DFT results

At the hybrid DFT (HSE06) level, PaBO4 (I41/amd) shows a magnetic moment of 0.00 μ_B/atom.
According to r²SCAN+rVV10, Al14As3P11 (P3) has a magnetic moment of 0.00 μ_B/atom.
At the DFT (r2SCAN) level, dititanium monoxide(1 0 1) surface (Pnnm) shows a vacuum work function of 3.19 eV.
At the hybrid DFT (HSE06) level, Ni3GaN (Pm-3m) shows a magnetic moment of 0.00 μ_B/atom.
According to r²SCAN+U (on a learned potential's structures, which DFT didn't relax again where its forces were small, with any size correction from that potential's own relaxations), R-manganese(IV) oxide (ion: H, by: interstitial, directions: 1) has a diffusion barrier of interstitial hydrogen along the most favourable path of 0.46 eV.
At the DFT (r2SCAN) level, Ag20Bi3F32Ru (I-4) shows a depth of the highest opposite-spin valence state below the valence band maximum of 0.01 eV.
At the DFT (r2SCAN) level, YPd (Cmcm) shows a formation energy from the elements of -0.92 eV per atom. Experimentally, YPd (phase not stated) has a formation enthalpy of -190 kJ/mol (298 K, high temperature calorimetry).
According to DFT (r2SCAN), KMoO3(2 0 1) surface (Cmmm) (remark: perhaps lowered by a distortion) has an E_surf of 0.40 J m-2.
According to DFT (r2SCAN), Ni2BeAl (Fm-3m) has a cell volume per atom of 10.3 Å³/atom.
According to DFT (r2SCAN), CdGa4Ni3PbRh2 (P4/nmm) has a G of 45 GPa and an elastic modulus of 121 GPa.
At the r²SCAN+rVV10 level, Bi2IrRhSe2 (P2_1) shows a formation energy from the elements of -0.41 eV per atom.
At the DFT (r2SCAN) level, ε-iron monosilicide (remark: the magnetic order is undecided) shows a magnetic moment of 0.00 μ_B/atom. Experiment gives FeSi (phase not stated) a saturation moment per atom of 0.1 μB (5 K, disordered alloy, per Fe atom, magnetisation measurements).
According to hybrid DFT (HSE06), MoO3 (P-62m) has a calculated band gap of 3.19 eV. Experimentally, MoO3 (Pnma) has a band gap of 2.9 eV (crystalline).
At the hybrid DFT (HSE06) level, CuIn2Pt2SbZr3 (Cm) shows a calculated E_g (direct) of 0.64 eV and a calculated E_g^SOC of 0.58 eV.
At the DFT (r2SCAN) level, Pt4Be (I4/m) shows a magnetic moment of 0.00 μ_B/atom.
According to DFT (r2SCAN), lithium bichromate (C2/c) has a density of 2.69 g cm⁻³, a ΔE vs. competing phases of -7 meV atom⁻¹ and an atomization energy per atom of 4.71 eV per atom.